Calculations on Hf₃SiC [Cmcm] with PBEsol yield a volume of 16.1 Å³ per atom.